Formula, Space group, System, Theory, Phonon frequency below which 50% of the heat is carried [1/cm], Phonon frequency below which 90% of the heat is carried [1/cm]
NaSr3Be3(BO3)3F4, R3m, at 300 K, r2SCAN meta-GGA, 57, 370
Rb2Ni2TeO6, C2/m, at 600 K, r2SCAN+U, 76, 222
H-phase Ti2AlN, -, at 300 K, r2SCAN meta-GGA, 174, 268
Al2SeO6, Pnnm, at 300 K, r2SCAN meta-GGA, 109, 256